Calculated properties

Compound, Space group, Theory, Remark, Enthalpy of mixing ΔH_mix from the I4/mmm end members CoAg2Cu2 and CoIn2Cu2 [meV per atom]
orthorhombic Co2InAg3Cu4, Amm2, HSE06, doubtful: it includes the strain energy of another functional's geometry, -43.79